r2SCAN+rVV10 run on MgO2Zn (Imma, orthorhombic) (remark: doubtful: it includes the strain energy of another functional's geometry) finished: ΔE vs. R-3m order = -1.062 meV per atom
PBEsol+U run on VS2, sheet, +3% biaxial strain in its plane finished: magnetic moment = 0.3 μ_B/atom